{"formula": "half-Heusler NiMgSb", "xc": "PBEsol", "electron-phonon resistivity at 300 K [uOhm cm]": 8.1}
{"formula": "NbBC", "sg": "Cmcm, no. 63", "xc": "PBEsol", "electron-phonon resistivity at 300 K [uOhm cm]": 15.0}
{"formula": "HoScB4", "sg": "P6/mmm", "xc": "r2SCAN", "electron-phonon resistivity at 300 K [uOhm cm]": 12.5}
{"formula": "Sn2BaLi", "sg": "Cmcm, no. 63", "xc": "PBEsol", "electron-phonon resistivity at 300 K [uOhm cm]": 77.9}
{"formula": "Y2ZnH2", "sg": "I4/mmm", "xc": "PBEsol", "electron-phonon resistivity at 300 K [uOhm cm]": 26.3}
{"formula": "Pd2HgTe3", "sg": "P-3m1, no. 164", "xc": "r2SCAN", "electron-phonon resistivity at 300 K [uOhm cm]": 65.3}
{"formula": "AlTiCu2", "sg": "Fm-3m, no. 225", "xc": "r2SCAN", "electron-phonon resistivity at 300 K [uOhm cm]": 15.5}
{"formula": "Bi2RuZr6", "sg": "P-62m, no. 189", "xc": "r2SCAN", "electron-phonon resistivity at 300 K [uOhm cm]": 167.2}
{"formula": "NaPd", "sg": "P-6m2", "xc": "PBEsol", "electron-phonon resistivity at 300 K [uOhm cm]": 4.5}
{"formula": "AuPt", "sg": "P4/nmm, no. 129", "xc": "r2SCAN", "electron-phonon resistivity at 300 K [uOhm cm]": 10.1, "experimental value": "Au0.5Pt0.5 (alloy): resistivity = 43.5 μΩ cm (quenched single-phase solid solution, approximate maximum near 50% Au)"}
{"formula": "Ru2YP2", "sg": "I4/mmm, no. 139", "xc": "r2SCAN", "electron-phonon resistivity at 300 K [uOhm cm]": 21.2}
{"formula": "Rh2CsAs2", "sg": "I4/mmm, no. 139", "xc": "r2SCAN", "electron-phonon resistivity at 300 K [uOhm cm]": 23.0}
{"formula": "PtPdMg2", "sg": "P4/mmm, no. 123", "xc": "PBEsol", "electron-phonon resistivity at 300 K [uOhm cm]": 3.5}
{"formula": "MgRh2Al", "sg": "Fm-3m", "xc": "PBEsol", "electron-phonon resistivity at 300 K [uOhm cm]": 2.9}
{"formula": "Be2RuNi", "sg": "Fm-3m, no. 225", "xc": "PBEsol", "electron-phonon resistivity at 300 K [uOhm cm]": 9.9}
{"formula": "ThSnSe", "sg": "P4/nmm", "xc": "r2SCAN", "electron-phonon resistivity at 300 K [uOhm cm]": 11.6}